Relaxed structures from a DFT study of the gas-phase ligand exchange Pt(acac)2 + SiH2I2 → Pt(acac)I + SiH2IOC(CH3)(CHC(CH3)(O)); acac: acetylacetonate

They can include metastable forms and fragments. Learned potentials proposed many of the starting structures.

The products' complex (10 C, 16 H, 2 I, 4 O, 1 Pt and 1 Si atoms, singlet), relaxed in ωB97X-D3(BJ):
34
pbc="F F F"
Pt -1.409 -0.479 1.153
C 2.524 -1.099 -1.116
H 3.05 -2.064 -1.071
H 3.147 -0.326 -1.58
H 1.6 -1.234 -1.708
C 2.079 -0.711 0.243
O 1.473 -1.656 0.911
C 2.303 0.552 0.81
H 2.803 1.311 0.212
C 1.959 0.833 2.124
C 2.343 2.096 2.816
H 2.917 1.847 3.722
H 2.932 2.754 2.166
H 1.421 2.607 3.132
O 1.297 -0.02 2.869
C -1.54 2.284 -1.975
H -2.309 2.678 -1.294
H -2.04 1.993 -2.914
H -0.788 3.056 -2.184
C -0.881 1.058 -1.38
O 0.33 0.942 -1.366
C -1.807 -0.034 -0.896
H -2.85 0.321 -0.918
C -1.694 -1.263 -1.768
C -2.999 -1.972 -2.076
H -3.684 -1.956 -1.216
H -3.488 -1.437 -2.908
H -2.8 -3.006 -2.386
O -0.647 -1.65 -2.251
I -1.528 -3.074 0.94
Si 0.393 -1.319 2.2
H -1.232 -0.702 2.778
H 0.56 -2.364 3.208
I -1.435 2.036 1.721
